First-principles data

1. Cu(100) with 1.0 I/nm² on the terrace, etch step *CuI + *I → CuI2(g) (the Cu is an adatom, and takes I from the terrace), 1.01 nm² slab cell: r²SCAN+rVV10 copper-iodine distance in the transition-state geometry, for the bond that forms 2.98 Å, Cu–I separation at the saddle point (shortest of 3 bonds broken in the reaction) 2.60 Å, Cu–I separation at the saddle point (longest of 3 bonds broken in the reaction) 4.24 Å, ν_imag of the transition state (lower bound) 39 cm⁻¹